Computed values

1. gamma-Sn3N4: GGA-PBE cell parameter a 9.136 angstrom; vs lab value: a = 9.037 Å (γ, spinel)
2. gray As: SCAN cell parameter a 3.766 angstrom, c-axis lattice parameter 10.715 angstrom; vs lab value: a = 3.76, c = 10.548 Å (α (metallic, rhombohedral), 299 K)
3. KCu4AsS4 (space group P21, no. 4): r²SCANh cell parameter a 6.530 angstrom, b-axis length 6.400 angstrom, c-axis lattice parameter 9.579 angstrom, interaxial angle β 103.38 deg
4. trigonal Te (space group P3121): r²SCAN+D3 cell parameter a 4.479 angstrom, c-axis lattice parameter 5.932 angstrom; vs lab value: a = 4.457, c = 5.927 Å (trigonal (A8))